CNb, thin film exposing the (001) face, ca. 11 Å thick; DFT (PBEsol); density of states within about 0.2 eV of the Fermi level 0.370 states/eV per atom
wurtzite MgTe [P6₃mc, No. 186]; DFT (PBE); lattice constant a 4.608 Å; lattice constant c 7.498 Å [observed: a = 4.529, c = 7.345 Å (wurtzite)]
ordered SnGe₀.₅Si₁.₅N₄ [Imm2, No. 44], gallium incorporated on the silicon sublattice (4-fold site), 1/6 substitution; PBE+D3(BJ); theoretical widest gap near the Fermi level 1.124 eV; theoretical gap between filled and empty levels 0.000 eV
ordered Ga₀.₂₅Al₀.₇₅As₀.₇₅Sb₀.₂₅ (010) surface [Cm, No. 8], 10.2 Å thick film; PBE+D3(BJ) (remark: doubtful: it includes the strain energy of another functional's geometry); surface energy 0.85 J/m2